Simulation summary

Q: What does transition-state theory on ωB97M-V//r²SCAN+rVV10 give for the reaction Mo(cht)(CO)3 → Mo(cht)(CO)2* + CO (Mo(cht)(CO)3 = tricarbonyl(cycloheptatriene)molybdenum) at a full inhibitor layer of (dimethylamino)trimethylsilane (bound by SiMe3(NMe2) + H* → SiC3H9* + C2H7N; 2.8 per nm²), less one molecule per cell, on a-SiO₂ with an OH site density of 4.1 sites/nm² (at a gas pressure of 10 Pa, in a 1.45 nm² simulation cell) (remark: not checked against measurements; from a constrained structure, not a true saddle; one patch of a glass that a learned potential made; the slab has a lower form; with estimated vibrations)?
A: The Arrhenius activation energy at 250 °C, relative to the adsorbed state is 1.82 eV, the log10 of the first-order rate constant for reaction of the adsorbed species, in s⁻¹, at 250 °C is -4.7, the log10 of the reverse rate constant in s⁻¹ at 250 °C is 5.0 and the log10 γ (γ = reaction probability per collision) at 250 °C is -15.8.

Task: estimate the transition-state theory on rev-vdW-DF2//r²SCAN+rVV10 result for the reaction nPrCOOH → C4H7O* + O* + H* (in which further bonds part too; nPrCOOH = butanoic acid) on bare W(110) (1.13 nm² cell, gas at 10 Pa) (remark: this method missed its lab check on sticking probabilities; the adsorbed molecule has a nearly broken bond; with estimated vibrations).
Answer: Arrhenius activation energy at 250 °C, relative to the adsorbed state 0.46 eV and log10 of the first-order rate constant for reaction of the adsorbed species, in s⁻¹, at 250 °C 8.9

Task: estimate the transition-state theory on optB88-vdW//r²SCAN+rVV10 result for the reaction Ru(EtCp)2 → C14H17Ru* + H* (by C-H scission, on the surface's metal atoms; Ru(EtCp)2 = bis(ethylcyclopentadienyl)ruthenium) at a full inhibitor layer of methanethiol (bound by MeSH → CH3S* + ½ H2; 6.2 per nm²), less one molecule per cell, on bare TiN(100) surface (at a gas pressure of 10 Pa, in a 1.78 nm² simulation cell) (remark: not checked against measurements; a higher saddle may lie on the way; with estimated vibrations).
Answer: Arrhenius activation energy at 250 °C, relative to the adsorbed state 2.49 eV, log10 of the first-order rate constant for reaction of the adsorbed species, in s⁻¹, at 250 °C -10.5, log10 of the reverse rate constant in s⁻¹ at 250 °C 7.7 and log10 γ (γ = reaction probability per collision) at 250 °C -21.7

Task: estimate the transition-state theory on r²SCAN+rVV10 result for the reaction O-H* + HfCl4 → O-HfCl3* + HCl at a full inhibitor layer of 3-hexyne (bound by hexyne + H* → C6H11*; 2.5 per nm²) on a-HfO₂ with an OH site density of 6.7 sites/nm² (at a gas pressure of 10 Pa, in a 1.19 nm² simulation cell) (remark: not checked against measurements; includes a rearrangement of the surface; one patch of a glass that a learned potential made; with estimated vibrations).
Answer: Arrhenius activation energy at 250 °C, relative to the adsorbed state 1.18 eV, log10 of the prefactor of the reaction from the adsorbed state in s⁻¹ at 250 °C 13.1, log10 of the first-order rate constant for reaction of the adsorbed species, in s⁻¹, at 250 °C 1.8, log10 of the reverse rate constant in s⁻¹ at 250 °C 10.6, Arrhenius activation energy for product desorption into the gas phase at 250 °C 0.14 eV and log10 of the prefactor of desorption of the gaseous product in s⁻¹ at 250 °C 14.2

Q: What does transition-state theory on optB88-vdW//r²SCAN+rVV10 give for the reaction HfCp(NMe2)3 → C11H22HfN3* + H* (by C-H scission; HfCp(NMe2)3 = (cyclopentadienyl)tris(dimethylamido)hafnium) at a full inhibitor layer of hexafluoroacetylacetone (enol) (bound by Hhfac → C5HO2F6* + ½ H2; 2.5 per nm²), less one molecule per cell, on clean Ru(0001) surface (at a gas pressure of 10 Pa, in a 1.57 nm² simulation cell) (remark: not checked against measurements; with estimated vibrations)?
A: The Arrhenius activation energy at 250 °C, relative to the adsorbed state is 0.79 eV, the log10 of the first-order rate constant for reaction of the adsorbed species, in s⁻¹, at 250 °C is 5.5 and the log10 γ (γ = reaction probability per collision) at 250 °C is 0.0.

Task: estimate the transition-state theory on HSE06-D3(BJ)//r²SCAN+rVV10 result for the reaction N-H* + Ru(EtCp)2 → N-Ru(EtCp)* + EtCpH (Ru(EtCp)2 = bis(ethylcyclopentadienyl)ruthenium) at a full inhibitor layer of 2,2,6,6-tetramethyl-3,5-heptanedione (enol) (bound by Hthd + NH2* → C11H19O2* + NH3; 1.7 per nm²) on amorphous Si₃N₄ surface with 4.3 NH₂ nm⁻² and 4.3 NH nm⁻² (at a gas pressure of 10 Pa, in a 1.16 nm² simulation cell) (remark: not checked against measurements; from a constrained structure, not a true saddle; its edge-sharing tetrahedra may be unusually reactive; one patch of a glass that a learned potential made; the slab has a lower form; with estimated vibrations).
Answer: Arrhenius activation energy at 250 °C, relative to the adsorbed state 8.57 eV, log10 of the first-order rate constant for reaction of the adsorbed species, in s⁻¹, at 250 °C -69.6 and log10 γ (γ = reaction probability per collision) at 250 °C -81.2

Task: estimate the transition-state theory on rev-vdW-DF2//r²SCAN+rVV10 result for the reaction O-H* + CoCp2 → O-Co(C5H5)* + CpH (CoCp2 = bis(cyclopentadienyl)cobalt) on a-Al₂O₃ with an OH site density of 7.2 sites/nm² (at a gas pressure of 10 Pa, in a 1.11 nm² simulation cell) (remark: this method missed its lab check on sticking probabilities; a spin crossing wasn't calculated; one patch of a glass that a learned potential made; the slab has a lower form).
Answer: Arrhenius activation energy at 250 °C, relative to the adsorbed state 1.33 eV, log10 of the first-order rate constant for reaction of the adsorbed species, in s⁻¹, at 250 °C -0.2, log10 of the reverse rate constant in s⁻¹ at 250 °C 10.7 and log10 γ (γ = reaction probability per collision) at 250 °C -14.1